θ-TaN (P-6m2) was studied in r²SCAN, where its energy released upon reaction with solid Ni equals 0.00 eV per Ni atom and its relative mass increase Δm/m_0 for the first Ni uptake step equals 0.0 %.
ScAlO₃ perovskite was studied in r²SCAN, where its energy released upon reaction with solid Ni equals 0.00 eV per Ni atom and its relative mass increase Δm/m_0 for the first Ni uptake step equals 0.0 %.